Calculated properties

Calculations on ScFeO3 (R32, No. 155) with PBE (remark: not the ground state) yield a computed E_gap (HOMO-LUMO) of 0.134 eV.